Simulation summary

Q: What does r2SCAN+D3(BJ) give for the (10-10) surface of rhombohedral Hf₆NO (space group R-3) (8.0 Å thick)?
A: The workfunction is 3.24 eV.